Computed values

Q: What does DFT (r2SCAN) give for a Te vacancy complexed with interstitial H in zincblende cadmium telluride (charge -1, C2v symmetry, local vibrational mode: the 3rd highest of 3, a bend or wag of H across its bonds to Cd and Cd) (remark: the cell may be too small)?
A: The kinetic energy distribution (KED) fraction for the H atom in the defect is 0.99 and the angular deviation from ⟨110⟩ of the motion of the hydrogen atom in the defect is 0 degrees.

Q: What does PBEsol on HSE06 geometries give for a La substitutional on Zr complexed with a La substitutional on Zr in zircon (ZrSiO₄) (charge -1, spin 1/2, about Cs symmetry, nucleus: O with 1 Si at 1.61 Å, 1 Zr at 2.09 Å and 1 La at 2.49 Å, 4.53 Å from the atom with the most spin)?
A: The Fermi contact hyperfine coupling a_iso of ¹⁷O is -2.57 MHz, the axial component of the ¹⁷O hyperfine tensor, (A∥ − A_iso)/2 is -11.2 MHz, the quadrupolar coupling constant χ of oxygen-17 is -2.74 MHz and the spin-up minus spin-down electron count in the atom's Voronoi cell is 0.069 electrons.

Task: estimate the r2SCAN ΔSCF on r2SCAN+rVV10 geometries result for a Si atom (in C3H10NSi; bonded to N and 3 C) of reacted SiMe3(NHSiMe3) (split into C3H10NSi (on Hf) and C3H9Si (on O)) on clean m-HfO₂(001) (at a coverage of 0.95/nm²) (remark: its lab check passed, but had no case like this; the surface is metastable, as it has a lower form; other products may be lower).
Answer: Si 2p3/2 binding energy (referenced to the vacuum level of the adsorbate-free surface, calibrated to one measured line) 105.72 eV

Task: estimate the DFT (r2SCAN) result for a Zn atom (bonded to 4 O; 3.58 Å from the defect) at interstitial H (charge -1; as H on metal; nearest metals Zn at 1.6 Å, Ga at 1.8 Å, Zn at 2.9 Å, Ga at 3.0 Å and Ga at 3.3 Å) in amorphous In-Ga-Zn oxide (In:Ga:Zn = 1:1:2) (remark: not checked against measurements; a learned potential made the glass; usually not the lowest form at this charge; includes a lasting rearrangement of the glass; without the cell's charged background, about 0.2 eV higher per unit of positive charge; with the core hole its sign may differ).
Answer: initial-state ΔBE(Zn 1s) vs. the Zn mean in the defect-free film 0.05 eV and initial-state Zn 1s core-level binding energy shift relative to the same atom in the defect-free structure -0.35 eV